{"compound": "(100) Hf₂TiGe₂ surface", "space_group": "P4/mbm", "system": "10.3 Å film", "method": "GGA-PBEsol", "surface energy [J/m2]": 2.45}
{"compound": "HfZrNb2N4", "space_group": "P-6m2", "system": "B substituting for N (next to 3 Nb and 3 Zr), 1 in 16", "method": "GGA-PBEsol", "density of states within about 0.4 eV of the Fermi level [states/eV per atom]": 0.368}
{"compound": "Ba₂Rh", "space_group": "P-3m1", "system": "neutral C interstitial (Cᵢ), 36-atom cell", "method": "WC", "density of states within about 0.4 eV of the Fermi level [states/eV per atom]": 0.553}
{"compound": "(110) ordered YGa₀.₂Al₀.₈ surface", "space_group": "P4/mmm", "system": "7.5 Å film", "method": "r2SCAN+SOC", "remark": "doubtful: it includes the strain energy of another functional's geometry", "surface energy [J/m2]": 1.20}